DFT results

With PBE, we obtain for rhombohedral NiAgCu2 [R3m] a density of electronic states g(E) within roughly 0.2 eV on either side of the Fermi level of 0.571 states/eV per atom and a ⟨vF⟩ of 5.170 10⁵ m/s.
Calculations on rhombohedral PbLaTi2O6 [R32] with PBE (remark: doubtful: it includes the strain energy of another functional's geometry) yield an E_form of -2.7 eV atom⁻¹.